Calculated properties

Q: What does r2SCAN+rVV10 give for a Cl atom (bonded to Ta, and to Al of the surface; one of 3 alike) of intact adsorbed TaCl5 on pristine α-Al2O3(0001) (at a coverage of 0.73/nm²)?
A: The Cl–Ta bond length is 2.57 angstrom, the Cl–Al bond length to the surface is 2.19 angstrom and the height above the topmost non-hydrogen atom of the adsorbate-free surface is 2.4 angstrom.

Task: estimate the r2SCAN+rVV10 result for a Cl atom (in Cl4Ta; bonded to Ta; accepting an H bond from O; one of 3 alike) of the adsorbed product of the step O-H* + TaCl5 → O-TaCl4* + HCl on silanol-terminated SiO2 (α-cristobalite, (101) face) with 4.9 single ≡Si–OH sites per nm² (at a coverage of 0.61/nm²) (remark: the product may have lower forms).
Answer: Cl–Ta bond length 2.37 angstrom, accepted H-bond length (H···acceptor, O donor) 2.25 angstrom and height above the topmost non-hydrogen atom of the adsorbate-free surface 1.2 angstrom

Q: What does r2SCAN+rVV10 give for a Cl atom (in Cl4Ta; bonded to Ta, and to Ir of the surface; one of 3 alike) of the adsorbed product of the step TaCl5 → TaCl4* + Cl* on clean Ir(111) (at a coverage of 0.98/nm²) (remark: the product may have lower forms)?
A: The Cl–Ta bond length is 2.42 angstrom, the Cl–Ir bond length to the surface is 2.49 angstrom and the height above the topmost non-hydrogen atom of the adsorbate-free surface is 2.6 angstrom.

Task: estimate the r2SCAN+rVV10 result for a Cl atom (in Cl4Ta; bonded to Ta, and to Mo of the surface; one of 2 alike) of the adsorbed product of the step TaCl5 → TaCl4* + Cl* on clean Mo(110) (at a coverage of 0.89/nm²) (remark: the product may have lower forms).
Answer: Cl–Ta bond length 2.42 angstrom, Cl–Mo bond length to the surface 2.60 angstrom and height above the topmost non-hydrogen atom of the adsorbate-free surface 2.7 angstrom